{"formula": "AgAlCaF6", "sg": "P-31c, No. 163", "case": "negative charge carriers (e⁻)", "xc": "HSE06+SOC", "thermoelectric power at 300 K and a carrier density of 1e+18 cm⁻³ [uV/K]": -429, "thermoelectric power at 300 K and a carrier density of 1e+19 cm⁻³ [uV/K]": -235, "thermoelectric power at 300 K and a carrier density of 1e+20 cm⁻³ [uV/K]": -78}
{"formula": "Nb2O8ZnZr", "sg": "P2, No. 3", "case": "hole transport", "xc": "HSE06+SOC", "thermoelectric power at 300 K and a carrier density of 1e+18 cm⁻³ [uV/K]": 712, "thermoelectric power at 300 K and a carrier density of 1e+19 cm⁻³ [uV/K]": 514, "thermoelectric power at 300 K and a carrier density of 1e+20 cm⁻³ [uV/K]": 317, "thermoelectric power at 300 K and a carrier density of 1e+21 cm⁻³ [uV/K]": 138}
{"formula": "CaMg3O4", "sg": "Pmmm", "case": "electrons", "xc": "r2SCAN+SOC", "thermoelectric power at 300 K and a carrier density of 1e+18 cm⁻³ [uV/K]": -363, "thermoelectric power at 300 K and a carrier density of 1e+19 cm⁻³ [uV/K]": -177, "thermoelectric power at 300 K and a carrier density of 1e+20 cm⁻³ [uV/K]": -51}
{"formula": "O5PV", "sg": "P4/n, No. 85", "case": "negative charge carriers (e⁻)", "xc": "HSE06+SOC", "thermoelectric power at 300 K and a carrier density of 1e+18 cm⁻³ [uV/K]": -696, "thermoelectric power at 300 K and a carrier density of 1e+19 cm⁻³ [uV/K]": -498, "thermoelectric power at 300 K and a carrier density of 1e+20 cm⁻³ [uV/K]": -302, "thermoelectric power at 300 K and a carrier density of 1e+21 cm⁻³ [uV/K]": -126}